We ran PBEsol+D3 on γ′-GaSe in R-3m (-1.5% biaxial strain in the (0001) plane) and found that its strain energy is 4.118 meV per atom and its average of the two in-plane principal stresses (tension taken as positive) is -1.823 GPa.
When CsSnGaF6 in P1 (-3.6% uniaxial strain along [001]) is calculated with PET-MAD-S 1.6+D3(BJ) (machine-learned potential), the strain energy is 1.000 meV per atom and the stress along the uniaxial loading direction (positive for tension) is -0.512 GPa.
When YKS₂ in R3̄m ((112̄0) plane strained biaxially by +2%) is calculated with PBEsol, the strain energy is 5.902 meV per atom and the average of the two in-plane principal stresses (tension taken as positive) is 1.831 GPa.
When Cd₃PbSe₂S₂ in C2 ([001], [010] shear strain component = +3%) is calculated with r2SCAN, the strain energy is 0.917 meV per atom and the shear component of the stress tensor is 0.341 GPa.
We ran PET-OMat-S (machine-learned potential) on 4H-Ge (-1.6% axial strain in the [112̄0] direction) and found that its strain energy is 2.184 meV per atom and its stress along the uniaxial loading direction (positive for tension) is -1.804 GPa.
When beta-BeO ((100) in-plane biaxial strain of +2.4%, no out-of-plane cell relaxation) is calculated with Tersoff (force field), the strain energy is 14.23 meV per atom and the average of the two in-plane principal stresses (tension taken as positive) is 11.15 GPa.
When β-GaS (uniaxially strained by +2.25% along [0001], zero transverse strain) is calculated with r²SCAN+D4, the strain energy is 1.234 meV per atom and the stress along the uniaxial loading direction (positive for tension) is 0.764 GPa.
We ran EAM (force field) on Ti3Cu4 in I4/mmm (-2% biaxial strain in the (001) plane) (remark: doubtful: it relaxed to a cell whose proportions differ from the given one's by over 8%) and found that its strain energy is 2.408 meV per atom and its average of the two in-plane principal stresses (tension taken as positive) is -1.259 GPa.
We ran SevenNet-l3i5 (machine-learned potential) on MoPd3 in R-3m (+2.25% shear strain between [1-100] and [11-20]) and found that its strain energy is 1.458 meV per atom and its shear component of the stress tensor is 1.352 GPa.
We ran PBEsol on MgNaBN₂ in I4̄m2 (-2.25% axial strain in the [001] direction) and found that its strain energy is 1.634 meV per atom and its stress along the uniaxial loading direction (positive for tension) is -1.518 GPa.
When SnCu₄GeS₆ in Cm ((100) plane strained biaxially by +3%) is calculated with PET-OMat-S (machine-learned potential), the strain energy is 13.99 meV per atom and the average of the two in-plane principal stresses (tension taken as positive) is 3.683 GPa.
We ran r²SCAN+D3(BJ)-ATM on Ba2BiNbO6 in R-3 (+2% biaxial strain in the (0001) plane, other dimensions held) and found that its strain energy is 12.26 meV per atom and its average of the two in-plane principal stresses (tension taken as positive) is 5.960 GPa.
When Ga₂SiS in I4̄2d (+2% axial strain in the [100] direction) is calculated with PET-OMat-S (machine-learned potential), the strain energy is 1.874 meV per atom and the stress along the uniaxial loading direction (positive for tension) is 1.365 GPa.
We ran MACE-MPA-0 (machine-learned potential) on Zn₅S₂Se₃ in Imm2 (-1.2% axial strain in the [010] direction) and found that its strain energy is 0.797 meV per atom and its stress along the uniaxial loading direction (positive for tension) is -0.960 GPa.
When Zr₂Sc₈CdMg in I4/mmm ((110) plane strained biaxially by +1.6%) is calculated with PET-OMat-S (machine-learned potential), the strain energy is 3.600 meV per atom and the average of the two in-plane principal stresses (tension taken as positive) is 1.510 GPa.
We ran PBEsol on TiZrO₄ in C2 ((001) plane strained biaxially by -1.5%) and found that its strain energy is 3.651 meV per atom and its average of the two in-plane principal stresses (tension taken as positive) is -3.024 GPa.
When BeMgGe₂P₄ in I4̄ ((001) plane strained biaxially by -2.4%) is calculated with rSCAN, the strain energy is 9.694 meV per atom and the average of the two in-plane principal stresses (tension taken as positive) is -3.357 GPa.
When Sc₂Sr₃O₆ in I4/mmm ((001) in-plane biaxial strain of +2.4%, no out-of-plane cell relaxation) is calculated with r²SCAN+rVV10, the strain energy is 14.79 meV per atom and the average of the two in-plane principal stresses (tension taken as positive) is 6.271 GPa.
When Au in Fm-3m (+1.5% uniaxial strain along [001]) is calculated with OFR2 (remark: doubtful: the k-mesh, or the interpolation on it, may be too coarse), the strain energy is -0.369 meV per atom and the stress along the uniaxial loading direction (positive for tension) is 0.144 GPa.
When LiNbO3-type ZnSnO3 in R3c (+1.5% uniaxial strain along [0001]) is calculated with rigid-ion Morse (force field), the strain energy is 1.882 meV per atom and the stress along the uniaxial loading direction (positive for tension) is 3.663 GPa.
When Sn₂HgMgP₄ in I4̄ (-1.6% axial strain in the [001] direction) is calculated with r2SCAN, the strain energy is 1.020 meV per atom and the stress along the uniaxial loading direction (positive for tension) is -0.795 GPa.
We ran PBEsol on Ga₂BP₃ in P3m1 (-1.2% axial strain in the [0001] direction) and found that its strain energy is 1.817 meV per atom and its stress along the uniaxial loading direction (positive for tension) is -2.664 GPa.
We ran PET-OMAD-S (machine-learned potential) on Mo₃TaTi₂ in Cmmm (+1% axial strain in the [100] direction) and found that its strain energy is 0.355 meV per atom and its stress along the uniaxial loading direction (positive for tension) is 0.737 GPa.
When InAgTe₂ in I4̄2d (+0.75% axial strain in the [110] direction) is calculated with PET-MAD-S 1.6 (machine-learned potential), the strain energy is 0.237 meV per atom and the stress along the uniaxial loading direction (positive for tension) is 0.300 GPa.